## tetragonal zirconium dihydride, neutral native hydrogen interstitial (H$_{i}$), 24-atom cell, H-rich
r2SCAN results
formation energy E$_{f}$: 0.51 eV

## C$_{2}$As$_{2}$Te (P$\bar{3}$m1, no. 164)
PBE+D3(BJ) results
lattice constant a: 3.162 Å
length of lattice vector c: 9.201 Å
D$_{calc}$: 6.284 g/cm3
mean NN distance: 2.088 Å
average layer spacing d$_{avg}$: 9.201 Å

## TaC (tantalum carbide) (P6$_{3}$mc, no. 186), neutral tantalum vacancy (V$_{Ta}$) (site 1 of 2), 32-atom cell, Ta-rich
revTPSS results
remark: doubtful: it includes the strain energy of another functional's geometry
formation energy E$_{f}$: 4.17 eV

## BeZn$_{2}$SSe$_{2}$ (P3m1, no. 156), (11$\bar{2}$0)-oriented surface, 3.8 Å film
PBEsol+D3(BJ) results
VBM depth below vacuum: 6.19 eV

## HgZn$_{2}$S$_{2}$Se (Imm2, no. 44), (100)-oriented surface, 5.9 Å film
PBEsol results
mean NN distance: 2.334 Å
film thickness (nucleus to nucleus): 4.622 Å
minimum interatomic distance: 2.253 Å

## Li$_{3}$Al$_{2}$GaO$_{6}$ (P31m, no. 157)
PBE results
lattice constant a: 5.359 Å
length of lattice vector c: 5.107 Å
D$_{calc}$: 3.145 g/cm3
mean NN distance: 1.796 Å
minimum interatomic distance: 1.694 Å

## PtCu$_{2}$ (I4/mmm, no. 139), (100)-oriented surface, 5.5 Å film
MEAM (force field) results
surface energy per unit area: 1.74 J m-2

## Zr$_{2}$Ge$_{2}$PCl (P4mm, no. 99), neutral chlorine antisite on the germanium site (Cl$_{Ge}$), 24-atom cell, from the pure elements
LDA results
remark: doubtful: it includes the strain energy of another functional's geometry
formation energy E$_{f}$: 0.51 eV

## Sn$_{3}$Ge$_{5}$Si$_{4}$ (P3m1, no. 156), neutral germanium vacancy (V$_{Ge}$) (site 5 of 5), 36-atom cell
PBEsol results
calculated energy separation between the highest filled and lowest empty states: 0.000 eV

## MgS, (001) film, about 10 Å thick, with Ca for the outermost Mg
r2SCAN results
VBM depth below vacuum: 4.79 eV

## CsNa$_{2}$BO$_{3}$ (Pmmn, no. 59)
HSE06@PBE results
calculated minimum direct band gap: 5.055 eV

## PtPdSi2 (P21/m), Au substituting for Pd, under -3% of biaxial strain in the (010) plane (on the ordered crystal's own axes), 1 in 8
PBEsol results
energy of substitution: 1.69 eV

## KO$_{3}$Br (R3m, no. 160), (11$\bar{2}$0)-oriented surface, 12.1 Å film
vdW-DF-cx results
electron affinity χ: 2.44 eV

## TaNbW$_{2}$Se$_{8}$ (Pmm2, no. 25)
GFN1-xTB (tight binding) results
calculated E$_{gap}$: 0.00 eV

## Sr2GaAl2Ge (Pmm2), neutral Ge vacancy, 24-atom cell
PBEsol results
near-Fermi-level density of states (DOS, window half-width ≈ 0.4 eV): 0.516 states/eV per atom

## beta-Ge3N4 (P63/m), neutral N vacancy (site 1 of 2), 28-atom cell
PBE results
mean radial shift ⟨Δr⟩ of the defect's first neighbours (negative if inward): -0.101 Å
maximum change in position of a host atom: 0.103 Å

## Y4P2Se3 (P-43m)
PET-MAD-S 1.6 (machine-learned potential) results
polycrystalline longitudinal sound velocity: 3.838 km s⁻¹
shear sound speed (polycrystalline): 1.258 km s⁻¹
Debye temperature derived from elastic moduli: 134.2 K

## CuSe$_{2}$ (copper diselenide) (Pa$\bar{3}$, no. 205), neutral copper vacancy (V$_{Cu}$), 24-atom cell, Se-rich
PET-MAD-S 1.6 (machine-learned potential) results
formation energy E$_{f}$: 0.51 eV

## SrCu$_{2}$O$_{2}$ (I4$_{1}$/amd, no. 141), nitrogen at the oxygen position (N$_{O}$), 25% N
TPSS results
net spin magnetisation per cell: 1 μB
maximum local spin moment: 0.271 μB

## In$_{2}$S$_{3}$ (indium sulfide) (R$\bar{3}$c, no. 167), (0001)-oriented surface, 11.7 Å film
HSE06+D3(BJ) results
calculated E$_{gap}$: 1.72 eV
experiment: bulk In2S3 (I41/amd): band gap 2.1 eV

## AgO$_{4}$I (I$\bar{4}$2m, no. 121), (110)-oriented surface, 11.1 Å film
HSE06@PBE results
calculated E$_{gap}$: 2.17 eV
experiment: bulk AgO4I (I41/a): optical gap 1.69 eV (powder, direct, UV-vis diffuse reflectance)

## Cd$_{4}$TeS$_{3}$ (P$\bar{4}$3m, no. 215)
PBEsol+D3(BJ) results
bulk elastic modulus: 60 GPa

## In2GaSb3 (P3m1)
PBEsol results
near-Fermi-level density of states (DOS, window half-width ≈ 0.4 eV): 0.073 states/eV per atom

## HfZr$_{3}$O$_{8}$ (I$\bar{4}$2m, no. 121)
PBE results
lattice constant a: 5.114 Å
length of lattice vector c: 10.55 Å